Computed values

| formula | symmetry | system | method | remark | result |
|---|---|---|---|---|---|
| cubic tantalum carbide (TaC) | No. 225 | vacancy-assisted beryllium migration, on C's site, paired with a vacancy of C | DFT (r2SCAN) | this method missed its lab check | diffusion activation energy at constant vacancy concentration 2.76 eV |
| decomposition of surface-bound CH3CH2I to surface-bound C2H5 and I on Rh(111) with 3.0 coadsorbed PF3 per nm² | - | 1.01 nm² cell | RPBE//rev-vdW-DF2 | - | transition-state energy relative to the adsorbed reactant 0.87 eV; reverse reaction barrier with respect to separately adsorbed products 1.88 eV; E_TS(covered) − E_TS(clean), both relative to the gas phase 0.48 eV |
| β-Si3N4(0001) with 6.0 NH2 and 6.0 NH per nm² | - | reaction N-H* + AlH3(NEtMe2) → N-AlH2(NEtMe2)* + H2 (first ligand exchange), 1.50 nm² cell | r²SCAN+rVV10 | - | ZPE(TS) − ZPE(adsorbed reactants) -0.16 eV; vibrational zero-point contribution to the saddle-point energy relative to the reactants at infinite separation -0.08 eV; zero-point correction to the adsorption energy of the unreacted molecule 0.08 eV; ZPE correction to the reaction energy from separated reactants to separated products -0.18 eV |
| ZrSi2 | Cmcm | Mo migration by the vacancy mechanism, on Zr's site, paired with a vacancy of Zr, axes c < a < b, rich limits set by the pure elements or spontaneous vacancies, ignoring other compounds | RPBE on r²SCAN geometries | the same calculation in r2SCAN missed its lab check; an upper bound; diffusion in real samples may be far faster | activation energy of diffusion with equilibrium vacancies, Zr-rich 7.13 eV; activation energy of diffusion with equilibrium vacancies, Si-rich 5.47 eV |
| F-terminated amorphous SiO2 (4.1 F nm⁻²) | - | N atom (bonded to C and N) of intact adsorbed 1,2,4-triazole, coverage 0.69 per nm² | PBEsol ΔSCF on r²SCAN+rVV10 geometries | not checked against measurements; one small patch, and a learned potential made the glass; the surface is metastable, as it has a lower form | core-level N 1s binding-energy shift (relative to N bonded to C and N in gaseous triazole) 0.86 eV |
| amorphous oxide of In and Zn in the atomic ratio 1:1 | - | O atom (bonded to 1 In and 3 Zn; 3.10 Å from the defect) at interstitial H (charge +1; as a hydroxyl; nearest metals Zn at 2.5 Å, Zn at 2.5 Å, In at 2.6 Å, Zn at 2.9 Å and Zn at 2.9 Å) | LAK on r²SCAN geometries | such values missed their lab check; a learned potential made the glass | ¹⁷O QCC (C_Q) 2.90 MHz |
| wurtzite aluminum nitride | No. 186 | Be_Al center, charge -1, atom: N with 1 Be at 1.83 Å and 3 Al at 1.86 Å, 1.8 Å from the defect | r²SCAN ΔSCF | such values missed their lab check | change in nitrogen 1s binding energy from its perfect-crystal value -1.01 eV; initial-state component of the nitrogen 1s XPS chemical shift, referenced to the defect-free host -0.98 eV; final-state term of the N 1s CLS (referenced to the defect-free bulk) -0.03 eV |
| polar Pca2₁ phase of Hf0.5Zr0.5O2 with 6.25 cat.% Sc and H on 3.12% of anion sites | - | stress-free, one quasi-random Hf15Zr15Sc2O62H2 cell, uniform polarization reversal with oxygen crossing the cation planes, through Pbcm | r²SCAN+rVV10 | - | average displacement of the anions with respect to the cations 0.703 angstrom; effective charge of an anion over its travel -1.96 e |
| 4H-silicon carbide | No. 186 | Al_Si–F_i pair, in its lowest form at each charge | DD-r²SCAN | not checked against measurements | Ω_rel at q = 0 12.6 Å3; slope of the defect formation energy versus biaxial strain in the (001) plane (tensile positive) for charge state 0 -188 meV/%; strain sensitivity of the defect formation energy under [100] uniaxial tensile stress, signed minimum over orientations (q = 0) -77 meV/%; rate of change of the formation energy with uniaxial-stress tensile strain along [100], q = 0, highest value over orientations -71 meV/% |
| amorphous oxide of Ga and Zn in the atomic ratio 1:5 | - | Ga atom (bonded to 4 O at 1.83 to 1.86 Å) (the higher in coupling of 2 such), defect-free, quenched sample 4 | DFT (r2SCAN) | such values missed their lab check; a learned potential made the glass | NQCC C_Q for Ga-71 -13.4 MHz; asymmetry parameter η of the electric field gradient tensor 0.82 |
| gaseous SnF4(SMe2) | - | name: (dimethyl sulfide)tetrafluorotin | binary-encounter-Bethe (BEB) theory on G0W0 levels//ωB97X-D3(BJ) | this method missed its lab check | maximum total electron-impact ionization cross section 16.6 Å² |
| cubic cobalt (Co) | No. 225 | pair of substitutional manganese (replacing cobalt) and interstitial oxygen atoms, 108-site supercell, 1.94 Å apart, sharing 4 host neighbours, O beside 5 Co | DFT (r2SCAN) | the functionals find different magnetic states | Mn site moment, m(Mn) 3.43 μB; O site moment, m(O) 0.14 μB |
| Be/Zr co-doped rocksalt GaN with 4.17% Be and 4.17% Zr on the cation sites | - | stress-free, one quasi-random Ga44Be2Zr2N48 cell | DFT (r2SCAN) | not checked against measurements | cell parameter a 4.241 angstrom |
| freestanding HfO2 membrane with (111) faces and 6 cation layers, derived from the polar oIII polymorph (Pca2_1) | - | polar axis c, 1×2 cell, with 2 × (OH⁻ added on the positive face and H⁺ added on the negative face), doped with 2 Al for Hf and 1 O vacancy per 90 Å² cell, dopants in the outermost cation layer at the polarization's negative face | PBEsol on r²SCAN+rVV10 geometries | not checked against measurements; includes a lasting rearrangement of the host | solution energy E_sol with respect to α-alumina and monoclinic HfO2 0.473 eV per Al |
| ordered Hf0.5Zr0.5O2 | No. 7 | Al_Hf–Sc_Hf pair, polar orthorhombic phase, Hf and Zr in alternate (001) planes, charge -1, spin 1/2, about C1 symmetry, nucleus: O with 1 Al at 1.91 Å, 1 Zr at 2.33 Å and 1 Sc at 2.58 Å, with the most spin | r²SCAN on HSE06 geometries | this charge is never the stable one; in a test radical the isotropic part was over 25% off the all-electron value | isotropic hyperfine parameter a for ¹⁷O -90.4 MHz; ¹⁷O dipolar hyperfine coupling T (A∥ = a_iso + 2T) -110 MHz |
| Rh 2-mer on Si(111) with a complete CH3 termination of one CH3 on every top Si atom | - | lowest flat-lying form | r²SCAN+rVV10 | may include a change of the surface itself; an atom lies within the surface; the lowest form lies wholly beneath the top layer | minimum intra-cluster Rh-Rh bond length 3.29 angstrom; d_min to surface Si 2.25 angstrom; Bader net charge on the supported cluster (positive = electron-deficient) -1.88 e; m_s of the cluster (Hirshfeld, net) 0.0 μB; binding energy of the cluster to the surface, relative to the free cluster in the same frozen geometry (positive if bound) 9.06 eV |
| amorphous In-Zn oxide (In:Zn = 2:1) | - | O atom (bonded to 2 In and 2 Zn; 3.33 Å from the defect) at interstitial H (charge +1; as a hydroxyl; nearest metals Zn at 2.4 Å, In at 2.6 Å, In at 2.8 Å, In at 2.8 Å and In at 3.4 Å) | HSE06 on r²SCAN geometries | such values missed their lab check; a learned potential made the glass; includes a lasting rearrangement of the glass | ¹⁷O QCC (C_Q) 2.10 MHz |
| the reaction Mo(PhEt)2* → Mo(PhEt)* + PhEt* on Mo(111) | - | PhEt: ethylbenzene | harmonic transition-state theory on rev-vdW-DF2 | this method missed its lab check on barriers | 300 °C reverse rate constant per site at unit coverages, log10(k/s⁻¹) -16.0; reactive sticking coefficient at 300 °C (log10) 0.0 |
| dissociation of adsorbed H2O into OH* and H* on Ru(10-15) bearing 2.2 trimethylenemethane per nm² | - | 1.35 nm² cell, tmm: trimethylenemethane | harmonic transition-state theory on r²SCAN+rVV10//rev-vdW-DF2 | the same calculation in rev-vdW-DF2 missed its lab check on clean surfaces' barriers; the layer rearranges into a lower form than its reference; the layer has a lower arrangement that the search missed; counts from the reactant's rearranged layer; the search may have missed a lower arrangement of the layer | decadic logarithm of the forward rate coefficient in s⁻¹ at 200 °C 7.3; decadic logarithm of the forward rate coefficient in s⁻¹ at 300 °C 8.2; decadic logarithm of the forward rate coefficient in s⁻¹ at 400 °C 8.9 |
| amorphous oxide of Ga and Zn in the atomic ratio 2:1 | - | Zn atom (bonded to 4 O; 3.87 Å from the defect) at an O vacancy holding one H (charge -1; as H on metal; the missing O was bonded to 3 Ga; nearest metals Ga at 1.2 Å, Ga at 1.8 Å, Ga at 2.8 Å, Ga at 2.9 Å and Zn at 3.5 Å) | HSE06 on r²SCAN geometries | such values missed their lab check; a learned potential made the glass; metals trap two of the electrons | C_Q(⁶⁷Zn) -23.6 MHz |
| the reaction cyclo[CCCHCH(O)CH]* → CHCCCHCHO* on Ir(100) | - | - | r²SCAN+rVV10//rev-vdW-DF2 | not checked against measurements | reaction energy with each species adsorbed separately -0.46 eV |
| the gas-phase dissociative electron attachment e⁻ + Co(EtCp)F → Co(EtCp)⁻ + F | - | - | r²SCAN-D4//ωB97X-D3(BJ) | not checked against measurements | thermochemical onset at 0 K 4.50 eV |
| CHCHCH adsorbed on the (131) surface of C54-phase TiSi2 with mixed Si/Ti termination (lattice parameters a < b < c) | - | - | optB88-vdW//rev-vdW-DF2 | the same calculation in rev-vdW-DF2 missed its lab check | reaction energy of formation from gaseous CH4 and gaseous H2 2.37 eV |
| solution-phase equilibrium C2H4O3 + [Hf(OH)2(H2O)6]²⁺ ⇌ [Hf(C2H2O3)(H2O)6]²⁺ + 2 H2O (solvent: water) | - | ligand, in any protonation state: glycolate | ωB97M-V/C-PCM//B3LYP-D4 with no outer waters | not checked against measurements, and ωB97M-V/SMD's mean absolute error on binding constants is 9.3 log units | base-10 logarithm of the equilibrium constant at 25 °C 4.5 |